{"compound": "I4/mmm Ca4Bi2O(001) covered by P63/mmc Be(0001)", "method": "r2SCAN+rVV10 with HSE06 band edges", "remark": "this method failed a lab check: a barrier's change between two metals on one substrate", "ΦBn [eV]": 0.765, "ΦBp [eV]": 0.158}